First-principles data

rev-vdW-DF2 predicts that the reaction NbI5* + Si* → NbI4* + SiI* on Si-terminated NbSi2(10-12) (remark: this method missed its lab check; only an estimate, as no saddle converged) has an activation barrier from reactants adsorbed at infinite separation of 0.60 eV.
transition-state theory on r2SCAN+rVV10 gives the reaction NH2* + BuPO3H2 → O2P(OH)Bu* + NH3 (BuPO3H2 = butylphosphonic acid) on AlN(0001) surface terminated by NH2 on three quarters of the top Al and by NH3 on the remaining quarter (1.00 nm² slab cell, gas phase at 10 Pa) (remark: this method missed its lab check on sticking probabilities; a higher saddle may lie on the way; the polar slab has an unscreened field; with estimated vibrations) a log₁₀ of the net reaction rate per surface site (s⁻¹) at 150 °C, side reactions ignored of -26.0, a log₁₀ of the net reaction rate per surface site (s⁻¹) at 250 °C, side reactions ignored of -21.6, a log₁₀ of the net reaction rate per surface site (s⁻¹) at 350 °C, side reactions ignored of -18.5 and a log₁₀ of the net reaction rate per surface site (s⁻¹) at 450 °C, side reactions ignored of -16.3.
ωB97M-V/SMD//B3LYP-D4 with no outer waters gives [Hg(NH3)(OH)(H2O)2]+ in water (distorted seesaw, singlet) a Hg–N(ammine) Wiberg bond order of 0.38 and a Hg-OH bond order (Wiberg) of 0.47.
PBE0-D3(BJ)/SMD//B3LYP-D4 predicts that the reaction in which H2O2 in water oxidizes the silicon–germanium bond of the SiGe model cluster Si(GeH3)F2-GeH3 (extra explicit H2O: 3, etchant: 1 mol/L, reaction type: multistep oxidation) (remark: this method missed its lab check; ωB97M-V's barriers for Ge and SiGe are far above those from measured etch rates) has a ΔG‡ at 25 °C (maximum rise in G from the reactants or any prior minimum) of 59.1 kJ mol⁻¹ and a lg(k/s⁻¹) per bond from Eyring theory at 25 °C and c(etchant) = 1 mol/L of 2.4.